Calculated properties

rev-vdW-DF2 predicts that Al(CH3)F* dissociation to Al(CH3)* + F* at the (321) surface of molybdenum (remark: this method missed its lab check) has an activation energy (Ea) relative to the adsorbed reactant state of 0.09 eV.
RPBE//rev-vdW-DF2 predicts that the reaction Ru(tmm)(CO)3* → Ru(tmm)(CO)2* + CO* on Ru(10-11) (tmm: trimethylenemethane) (remark: the saddle is mainly another motion than the bond's breaking) has an activation energy (Ea) relative to the adsorbed reactant state of 0.08 eV and a TS energy vs. gas-phase reactant of -1.62 eV.
optB88-vdW//rev-vdW-DF2 gives the reaction C2H4* → CH2CH* + H* on Ir(111) precovered with 7.8 CH per nm² (1.03 nm² cell) (remark: the same calculation in rev-vdW-DF2 missed its lab check on clean surfaces' barriers) an activation energy (Ea) relative to the adsorbed reactant state of 0.64 eV, a reverse reaction barrier with respect to separately adsorbed products of 0.56 eV and a ΔEa,app (covered − clean), with gas-phase reference states of 0.67 eV.
r2SCAN+rVV10//rev-vdW-DF2 predicts that the reaction CH3C(C)C* → CH3CC* + C* on Rh(111) (remark: the same calculation in rev-vdW-DF2 missed its lab check; the slab's lower magnetic state isn't used) has an activation energy (Ea) relative to the adsorbed reactant state of 1.06 eV.